Computed values

| compound | system | functional | result |
|---|---|---|---|
| bare (100) facet of CoO | top Co atom (originally bonded to 5 O) carrying 1 CH3COO (the surface has 1 H on its O atoms), lateral cell area of 1.42 nm² | r²SCAN+rVV10 | Bader charge of the Co atom 1.34 e; total Bader charge of the ligands -0.74 e; outward displacement of the Co atom 0.12 Å; length of the Co atom's shortest bond to the surface 2.05 Å; number of the Co atom's remaining bonds to the surface 4 |
| CuAu-ordered GaAlAs2 | cobalt in an interstitial position, chemically ordered alloy | DFT (r2SCAN) | Bader charge of the Co atom (defect charge +1) 0.28 e; Bader charge of the Co atom (defect charge 0) 0.07 e; Bader charge of the Co atom (defect charge -1) -0.22 e |